DFT results

Compound, Symmetry, Case, Functional, Volume per atom [Å³/atom]
Mg2 Ti3, "R-3m, rhombohedral", -0.8% biaxial strain in the (0001) plane, MACE-MPA-0 (machine-learned potential), 18.7
AgZn2InO4, I-42m, -3% uniaxial strain along [110], PBEsol, 13.5
ordered Sn0.5Ge0.5, "Pmma, orthorhombic", at 4 GPa, SOGGA, 26.5
Al2 Cu1 Na1 Se4, "I-4, tetragonal", -, r²SCAN, 23.9